DFT results

Q: What does DFT (r2SCAN) give for Hf2NiPt (P21/m) (no spin)?
A: The formation energy from the elements is -0.84 eV atom⁻¹.

Task: estimate the r2SCAN+U result for Ag2Mn3O8 (R3m).
Answer: formation energy from the elements -1.26 eV atom⁻¹

Q: What does DFT (r2SCAN) give for Ti4NbO5 (C2/m)?
A: The formation energy from the elements is -2.64 eV atom⁻¹.

Task: estimate the r2SCAN+rVV10 result for AlSbF$_6$ (R$\bar{3}$).
Answer: formation energy from the elements -3.10 eV atom⁻¹